Calculated properties

[r2SCAN] cubic Zn₃As₂Se₆ (I4̄3m), temperature: 300: share of the heat-carrying phonons' scattering that is by four-phonon collisions at 300 K by the Boltzmann equation in r2SCAN = 8.0 %
[Boltzmann equation in PET-MAD, on a structure that the potential relaxed and DFT didn't] trigonal MgGeTeO₆ (P321), temperature: 300: mean lattice thermal conductivity at 300 K by the Boltzmann equation in a learned potential = 12.53 W/(m K), lattice thermal conductivity in its best direction at 300 K by the Boltzmann equation in a learned potential = 14.46 W/(m K), lattice thermal conductivity in its worst direction at 300 K by the Boltzmann equation in a learned potential = 11.57 W/(m K), ratio of the best direction's lattice thermal conductivity to the worst's at 300 K by the Boltzmann equation in a learned potential = 1.25, mean lattice thermal conductivity with one isotope of each element at 300 K by the Boltzmann equation in a learned potential = 12.87 W/(m K), mean width of the phonons, as a share of their frequency, at 300 K by the Boltzmann equation in a learned potential = 1.00 %
[HSE06] ErHSe (P-6m2): lattice thermal conductivity along a at 300 K by the Boltzmann equation in HSE06 = 21.71 W/(m K), lattice thermal conductivity along b at 300 K by the Boltzmann equation in HSE06 = 21.71 W/(m K), lattice thermal conductivity along c at 300 K by the Boltzmann equation in HSE06 = 18.01 W/(m K), free path beyond which half of the heat is carried at 300 K by the Boltzmann equation in HSE06 = 63.6 nm, mean lattice thermal conductivity with one isotope of each element at 300 K by the Boltzmann equation in HSE06 = 22.99 W/(m K), share of the heat-carrying phonons' scattering that is by four-phonon collisions at 300 K by the Boltzmann equation in HSE06 = 8.9 %
[r²SCAN+U] monoclinic MoLi₄O₅ (Cc): energy of formation = -2.23 eV per atom
[r2SCAN] monoclinic Ga₂Pt₂O₇ (C2/m): density = 7.28 g/cm³, energy above competing phases = 37 meV/atom, cohesive energy = 4.61 eV/atom
[r2SCAN] cubic ZrSc₃N₄ (Pm3̄m), spin-orbit: if heavy: resistivity at 300 K of a square wire 8 nm wide in r2SCAN, with any correction for spin-orbit coupling = 25.7 μΩ cm
[r²SCAN+rVV10, at 0 K, by one route] rhombohedral SnRb₆I₈ (R3̄): spontaneous polarisation = 0 μC/cm²
[Boltzmann equation in r²SCAN+U] trirutile Fe₂LiF₆ (P4₂nm), temperature: 300, grain: 50 (remark: without scattering by spins): mean lattice thermal conductivity at 300 K by the Boltzmann equation in r2SCAN+U = 3.26 W/(m K), lattice thermal conductivity in its worst direction at 300 K by the Boltzmann equation in r2SCAN+U = 2.75 W/(m K), ratio of the best direction's lattice thermal conductivity to the worst's at 300 K by the Boltzmann equation in r2SCAN+U = 1.28, mean lattice thermal conductivity in r2SCAN+U at 300 K in grains of 50 nm = 2.5 W/(m K)
[G0W0@r²SCAN] ScGeS3 (P-31m): complexity factor of the holes by G0W0 = 5.1, hole mass by G0W0, in the lightest direction = 1.05 mₑ, hole mass by G0W0, in the heaviest direction = 2.55 mₑ, assured complexity factor of the holes by G0W0 = 5.1, assured density-of-states mass of the holes by G0W0 = 5.11 mₑ
[r2SCAN] (101̄4)-oriented rhombohedral Zn₇Ta₆ surface (R3̄m): surface energy = 2.45 J/m²
[DD-r²SCANH with spin-orbit coupling] monoclinic MgRbCsGeTe₄ (C2): excess of the least direct gap over the band gap by DD-r2SCANH = 0.24 eV
[r2SCAN] hexagonal Be₂Zr (P6/mmm): shear modulus = 100 GPa, Young's modulus = 237 GPa
[phonons alone in r²SCAN, at 300 K] Mo5N4 (R-3m), spin-orbit: if heavy: phonon-limited resistivity at 300 K in r2SCAN, with any correction for spin-orbit coupling = 41.24 μΩ cm, mean free path of electrons at 300 K in r2SCAN, with any correction for spin-orbit coupling = 2.9 nm
[r²SCAN+rVV10] orthorhombic ZnMgSe₂ (Pmc2₁): shear modulus = 21 GPa, Young's modulus = 57 GPa
[rev-vdW-DF2] tetragonal CaBaSi (P4/nmm): energy of formation = -0.48 eV per atom
[HSE06] Pb4Zr3TiO12 (R3c): calculated band gap = 3.98 eV
[r2SCAN] Ta2IrAl3 (P63/mmc): calculated band gap = 0.00 eV
[r2SCAN] chalcopyrite CdGeAs2 (I-42d), (100) surface: surface energy = 0.67 J/m²
[r²SCAN+rVV10] TaGeSb (P4/nmm): density = 11.01 g/cm³, energy above competing phases = -4 meV/atom, cohesive energy = 5.31 eV/atom, states at Fermi level = 0.28 per eV per atom
[r²SCAN+rVV10] trigonal Be₃MgNOF₉ (P3c1): density = 2.44 g/cm³, energy above competing phases = -16 meV/atom, cohesive energy = 4.95 eV/atom
[HSE06] cubic Nb₄AgLi₃O₁₂ (Im3̄): electronic permittivity = 5.47, lowest optical vibration at Γ = -171 cm⁻¹, highest vibration at Γ, with the longitudinal shift = 872 cm⁻¹
[HSE06] monoclinic Cu₃OF₄ (C2/c): energy of formation = -1.57 eV per atom
[r²SCAN+rVV10] (112̄1)-oriented trigonal SnAl₂GaKP₄ surface (P3m1) (remark: may be polar): surface energy = 0.93 J/m²
[HSE06] Hf2ZrO3 (P-62m): calculated least direct gap = 0.41 eV